{"formula": "GaAl₃SbAs₃", "sg": "R3m, no. 160", "case": "uniaxially strained by -2.4% along [11̄00]", "xc": "r2SCAN meta-GGA", "lowest optical phonon frequency at Γ (imaginary shown as negative) [cm⁻¹]": 46.61}